formula & symmetry & measured & method & remark & result \\
\hline
CrSiSe3 & R-3 & - & PBE0 & - & calculated band gap 2.26 eV \\
Sc2In3Ga2N7 & I4mm & - & PET-OMat-S (machine-learned potential) & - & energy of formation -0.40 eV per atom \\
fcc argon & - & - & sX-LDA & doubtful & hole mass (harmonic mean over directions) 3.750 m_e \\
manganese sulfide & P6_3/mmc & MnS (Fm-3m): bulk modulus = 72 GPa & DFT-PBEsol & not the ground state & bulk modulus 151 GPa \\